Computed values

formula, space group, functional, result
Ti2PBi, P63/mmc, DFT-LDA, frequency of the lowest Γ-point optical mode (negative values denote imaginary frequencies) 73.63 cm-1
monoclinic Ti₂NbMoCo₄Al₄, "Cm, #8", SevenNet-l3i5 (machine-learned potential), mean atomic volume 13.7 Å³ per atom